DFT results

[r²SCAN+U+rVV10] V2BrClF4 in P2/m, monoclinic: compression modulus = 37 GPa